Simulation summary

PBE+D3(BJ) run on ordered PtS0.5Se1.5 (P3m1), +1.2% strain applied along the [11-20] axis (remark: doubtful) finished: DOS near EF (about ±0.2 eV) = 0.205 states/eV per atom
PET-MAD-S 1.6 (machine-learned potential) run on NaBaF3 (Pm-3m) finished: aggregate compressional wave velocity VP = 4.864 km/s, transverse sound velocity vt of the polycrystalline aggregate = 2.852 km/s, ΘD (elastic) = 383.1 K
MACE-MPA-0 (machine-learned potential) run on Au3Cu2Ag3 (P-4m2), -3% equibiaxial strain in (001) finished: energy relative to the unstrained structure = 10.15 meV/atom, average in-plane normal stress (+ tensile, − compressive) = -3.589 GPa
DFT-PBEsol run on ordered HfSe1.5S0.5, two-dimensional structure, uniaxial Δa/a0 = +0.8%, with a the shortest lattice vector finished: electron effective mass = 0.31 m0
r2SCAN+rVV10 run on Zn3Bi2S2Cl8 (C2/m) finished: orientationally averaged effective hole mass (harmonic average) = 1.581 m0
DFT-PBE run on ordered Mg0.5Cd0.5F2 (Cmmm) finished: density = 4.308 g/cm^3, mean nearest-neighbour distance = 2.061 Å, cell length a = 7.051 Å, unit-cell parameter b = 7.079 Å, c-axis lattice parameter = 3.285 Å, mean bond length between the Cd site and its 6 nearest neighbours = 2.257 Å
optB86b-vdW run on CoCuSn2 (P-3m1), -2.4% biaxial strain parallel to (11-20), zero out-of-plane strain finished: DOS near EF (about ±0.2 eV) = 0.603 states/eV per atom, mean magnitude of the group velocity on the Fermi surface = 5.730 10⁵ m/s, energy relative to the unstrained structure = 16.55 meV/atom, average in-plane normal stress (+ tensile, − compressive) = -6.518 GPa
DFT (LDA) run on ordered Sn0.125Si0.875C (P3m1) finished: ΔEf = -0.06 eV/atom